Calculated properties

With hybrid DFT (HSE06), we obtain for layered hexagonal MgMoN2 (+2% (0001) biaxial strain) a calculated smallest valence-to-conduction band gap at the same k-point of 2.324 eV.
Calculations on ordered AlAs0.5Sb0.5 (P-4m2, tetragonal) (+2.4% (001) biaxial strain) with r2SCANh yield a calculated smallest valence-to-conduction band gap at the same k-point of 1.379 eV, an E_strained − E_unstrained of 9.139 meV per atom and a half-trace of the in-plane stress tensor (compression negative) of 2.346 GPa.
With DFT (r2SCAN), we obtain for RhAl3S6 (R-3, rhombohedral) a calculated smallest valence-to-conduction band gap at the same k-point of 1.324 eV.
Calculations on BTe (R-3m, rhombohedral) with DFT (LDA) yield a calculated smallest valence-to-conduction band gap at the same k-point of 2.596 eV.
Calculations on TlInCl2F4 (C2/m, monoclinic) with TASK yield a calculated smallest valence-to-conduction band gap at the same k-point of 2.391 eV.
With HISS, we obtain for InGa2Sb3 (Pmm2) a calculated smallest valence-to-conduction band gap at the same k-point of 0.729 eV.
Calculations on Cu2InAlSe4 (I-42m, tetragonal) with hybrid DFT (HSE06) yield a calculated smallest valence-to-conduction band gap at the same k-point of 1.204 eV and a harmonic mean of the directional hole effective masses of 0.332 m₀.
With HSE06+D3(BJ), we obtain for CuC2NH2Br (P-1, triclinic) (+1.2% (010) biaxial strain) a calculated smallest valence-to-conduction band gap at the same k-point of 2.472 eV.
With HSE12, we obtain for Pb3CdSSe3 (Imm2) (-0.5% biaxial strain in the (001) plane) a calculated smallest valence-to-conduction band gap at the same k-point of 1.737 eV.
With hybrid DFT (HSE06), we obtain for K2InI5 (C2, monoclinic) a calculated smallest valence-to-conduction band gap at the same k-point of 2.973 eV.
With hybrid DFT (HSE06), we obtain for Hg2Zn3SSe4 (R3m, rhombohedral) a calculated smallest valence-to-conduction band gap at the same k-point of 0.818 eV and a harmonic mean of the directional hole effective masses of 0.266 m₀.
Calculations on scheelite hafnium germanate (+2.4% (001) biaxial strain) with hybrid DFT (HSE06) yield a calculated smallest valence-to-conduction band gap at the same k-point of 5.887 eV.
With DFT (PBEsol), we obtain for MgY4Se7 (Cm) (+3% uniaxial strain along [010]) a calculated smallest valence-to-conduction band gap at the same k-point of 1.110 eV.
Calculations on Sr4SnTe5 (I4/mmm) (+1.5% uniaxial strain along [001], other dimensions held) with evGW0@PBEsol yield a calculated smallest valence-to-conduction band gap at the same k-point of 1.277 eV.
Calculations on TiSn2Se6 (C2/m) (-2% biaxial strain in the (001) plane) with hybrid DFT (HSE06) (remark: doubtful) yield a calculated smallest valence-to-conduction band gap at the same k-point of 0.899 eV.
Calculations on CaPbCl2I2 (P-1, triclinic) with rVV10 yield a calculated smallest valence-to-conduction band gap at the same k-point of 3.090 eV.